Calculated properties

When defect complex of C_O and H near the interface of amorphous Al2O3 on amorphous InGaZn4O7 (distance from interface 1 into the amorphous InGaZn4O7: 6.6 Å) is calculated with HISS (remark: one site in one model; a metastable level in HSE06; the glass itself may hold the carrier; the passivant doesn't stay bonded at the defect; includes a wider rearrangement of the stack; the same calculation in HSE06 missed its lab check), the transition level above valence band of amorphous InGaZn4O7 (+2/+1) is 2.86 eV and the transition level above valence band of amorphous InGaZn4O7 (+1/0) is 2.88 eV.

We ran harmonic transition-state theory on optB88-vdW//rev-vdW-DF2 on the reaction Co(acac)2* → Co(acac)* + acac* on Co/Si-terminated CoSi2(110) (acac: acetylacetonate) (remark: the same calculation in rev-vdW-DF2 missed its lab check on barriers) and found that its log10 of the forward rate constant in s⁻¹ (200 °C) is 4.0, its log10 of the forward rate constant in s⁻¹ (300 °C) is 5.6, its log10 of the forward rate constant in s⁻¹ (400 °C) is 6.8, its log10 of the backward rate constant in s⁻¹ (300 °C, per site at unit coverages) is -6.1 and its log10 of the reaction probability per collision from the gas (300 °C) is 0.0.

We ran r2SCAN+rVV10 on a neutral Ga atom on Al's site in unpassivated clean AlSb(110) surface (in-plane supercell area 1.61 nm²) and found that its Bader charge of the Ga atom (in the top atomic layer) is 0.36 e, its Bader charge of the Ga atom (in the second atomic layer) is 0.38 e, its Bader charge of the Ga atom (in the third atomic layer) is 0.39 e, its Bader charge of the Ga atom (in the fourth atomic layer) is 0.41 e and its Bader charge of the Ga atom (in the sixth atomic layer) is 0.41 e.

When Ni on In's site in zinc-blende InP (F-43m) (charge -1, 2 unpaired electrons, no free-carrier scattering, 1e20 defects/cm³, 300 K, relaxation-time approximation) is calculated with r2SCAN + T-matrix and Boltzmann transport (remark: this method missed its lab check on dopants that give free carriers; the defect's scattering is probably a little low; leaves out scattering by the defect's spin or reorientation), the phonon frequency (below which 50% of the heat is carried) is 0.99 THz and the phonon mean free path (below which 50% of the heat is carried) is 210 nm.

We ran r2SCAN meta-GGA on the substitutional-interstitial Ta-N pair (Ta on the Ru site) in Ru (ruthenium) (P63/mmc) (cell with 96 lattice sites, defect–defect distance 4.29 Å, 1 bridging host atom, N 6-fold coordinated to Ru) and found that its change in the relaxation volume on pairing is 0.0 Å³, its largest displacement of a host atom is 0.14 Å, its Bader charge of Ta is 1.36 e, its shortest Ta-Ru distance is 2.65 Å, its displacement of Ta off the lattice site is 0.01 Å and its Bader charge of N is -1.09 e.

When the recoil ejection of SF2 from the surface of monolayer MoS2 decorated with F at 1.4 per nm² (SF2 with 3 S-Mo bonds to the surface given a translational kick straight out along the normal, its S starting 1.35 Å under the highest atom, in a 1.40 nm² cell at 0 K) is calculated with r2SCAN+rVV10 on r2SCAN geometries (remark: not checked against measurements), the frozen-atom removal energy (to take neutral SF2 far away with every atom frozen) is 3.18 eV.

We ran rev-vdW-DF2 on the band of the Ga-O stretch of O bonded to Ga and W (one mode per cell) at the reacting site before the step O-WF5* + H2O → O-WF4(OH)* + HF (earlier: WF6 binds at O-H and loses F as HF) on amorphous InGaZnO4 with 6.9 OH/nm² (1.2 nm² per periodic cell) (remark: not checked against measurements; one small patch, and a learned potential made the glass; less sure, as it couples to atoms that were held) and found that its infrared intensity (per cell, field normal to the surface) is 12 km/mol.

We ran r2SCAN meta-GGA on Si/Ti co-doped tetragonal ZrO2 (P42/nmc) with 3.12% Si and 3.12% Ti on the cation sites (stress-free, Zr30SiTiO64 SQS supercell, one configuration) (remark: the same calculation in r2SCAN+rVV10 missed its lab check) and found that its mean static permittivity (at fixed strain) is 49.4, its lowest principal static permittivity (at fixed strain) is 19.5, its middle principal static permittivity (at fixed strain) is 61.3 and its highest principal static permittivity (at fixed strain) is 67.4.

We ran r2SCAN meta-GGA on an O atom (bonded to 1 In and 3 Ga; to 1 In and 2 Ga without the defect; 3.44 Å from the defect) at interstitial H (charge -1; as a hydroxyl; nearest metals Zn at 2.3 Å, Zn at 2.4 Å, In at 2.6 Å, Ga at 2.6 Å and Ga at 2.7 Å) in amorphous InGaZnO_x (In/Ga/Zn molar ratio 2/3/1) (remark: such values missed their lab check; a learned potential made the glass; metals trap two of the electrons, and in HSE06 such forms are almost never as stable as charge +1; includes a lasting rearrangement of the glass) and found that its quadrupole coupling C_Q of ¹⁷O is -2.05 MHz and its field-gradient asymmetry η is 0.80.

We ran r2SCAN meta-GGA on an O atom (bonded to 3 In; 2.95 Å from the defect) at an O vacancy holding one H (charge +1; as H on metal; the missing O was bonded to 2 In and 1 Ga; nearest metals Ga at 1.9 Å, In at 2.1 Å, In at 2.7 Å, In at 3.3 Å and In at 3.5 Å) in amorphous In-Ga-O with In:Ga = 2:1 (remark: such values missed their lab check; a learned potential made the glass) and found that its quadrupole coupling C_Q of ¹⁷O is 5.77 MHz and its field-gradient asymmetry η is 0.38.

We ran HSE06 hybrid DFT on the Si–W complex (Si_Hf–W_Hf) in monoclinic hafnia (P21/c) (spin-polarized, total moment 1 μB at charge state -1 and 2 μB at charge state -2, not the lowest-energy structure but a metastable one at charge state -1) (remark: may be a broken-symmetry spin state; the carrier changes its orbital on the way; such barriers missed their lab check, and real ones can be far lower) and found that its Marcus capture barrier (electron capture at charge -1) is 0.02 eV.

When interstitial In diffusion in Mo3Si (trimolybdenum silicide) (Pm-3n) is calculated with r2SCAN meta-GGA, the Bader charge of In (in the lowest state) is -0.10 e, the magnetic moment of In (in the lowest state) is 0 μB, the relaxation volume (in the lowest state) is 28.3 Å³, the shortest In-Mo distance (in the lowest state) is 2.67 Å and the shortest In-Si distance (in the lowest state) is 3.24 Å.

When the elementary step Si2Cl6* → SiCl2SiCl3* + Cl* on CoSi(100) (Co/Si termination, Si precoverage 13.7 nm⁻²) (slab cell with a surface area of 1.17 nm²) is calculated with harmonic transition-state theory on RPBE//rev-vdW-DF2 (remark: may be too fast, as any rise to the separated fragments isn't counted), the log10 of the reaction probability per collision from the gas (300 °C) is -16.8.

We ran transition-state theory on r2SCAN+rVV10 on the reaction Ni(CO)4 → Ni(CO)3* + CO* (dissociative adsorption) on bare Al(111) facet (in-plane supercell area 1.10 nm²) (remark: this method missed its lab check on barriers; the saddle may be that of another motion) and found that its log10 of the rate constant of crossing the barrier in s⁻¹ (from an intermediate, 400 °C) is 11.9.

When Sc/Mo co-substituted Pca2₁ HfO2 (Sc on 6.25% of cation sites, Mo on 3.12% of cation sites) (stress-free, Hf29Sc2MoO64 SQS supercell, one configuration) is calculated with r2SCAN+rVV10 (remark: not checked against measurements), the mean optical permittivity is 4.87.

When an O atom (in C9H9O3Ru; bonded to C; O-C 1.14 Å) of the adsorbed product of the step Ru(dmbd)(CO)3 → C9H9O3Ru* + H* (Ru(dmbd)(CO)3 dissociates at a C-H bond of one of the diene's methyls; dmbd = 2,3-dimethylbutadiene) on 0.25 ML O(fcc)/Pt(111)-(2×2) (adsorbed at an areal density of 0.94/nm²) is calculated with PBEsol ΔSCF on r2SCAN+rVV10 geometries (remark: not checked against measurements; the program warned about the relaxation's electronic state; the product may have lower forms), the core-level O 1s binding-energy shift (relative to O bonded to C in gaseous Ru(dmbd)(CO)3, after adding the adsorbate-free surface's work function) is -0.68 eV.